Simulation summary

Formula; Symmetry; Method; Calculated least direct gap [eV]
Ca2BaO3; P-3m1; r²SCAN; 2.82